sodium thallium chloride Na3TlCl4 (space group Pm-3m, cubic) / r2SCAN+rVV10 / net magnetic moment 0.00 μB per atom
lithium beryllium oxide Li2BeO2 (space group I-42d, tetragonal) / DFT-r2SCAN / formation energy -2.39 eV per atom
CuCoSnS4 (space group Imma) / DFT-r2SCAN / volume 17.8 Å³ per atom
BiMn3Cr4O12 (space group Im-3) / r2SCAN+U / volume 10.2 Å³ per atom